DFT results

Calculations on Cu3TiS4 in I-42m with r²SCAN yield a cell volume per atom of 18.4 Å³ per atom.